Calculated properties

a-InGaZnO₄ at a low density of 4.75 g/cm³, In atom (neighbours O at 2.08, 2.12, 2.25 and 2.32 Å; nearest metal Ga at 2.95 Å; 1.89 Å from the defect) with the most spin in its sphere at an O vacancy (charge +1; the missing O was bonded to 1 In and 2 Zn; nearest metals In at 1.9 Å, Zn at 2.4 Å, Zn at 2.7 Å, Ga at 3.2 Å and Ga at 3.4 Å); DFT (r2SCAN) (remark: not checked against measurements; a learned potential made the glass; this method's Ga and In couplings were 30 to 70% too small in two measured radicals; the isotropic part lacks core polarization; this form is never the stable one in HSE06); A_iso(¹¹⁵In) 4557 MHz; A_min(¹¹⁵In) (hyperfine principal value of smallest magnitude) 4475 MHz; second-strongest principal hyperfine coupling to the indium-115 nucleus 4478 MHz; largest-magnitude eigenvalue of the In-115 hyperfine matrix 4719 MHz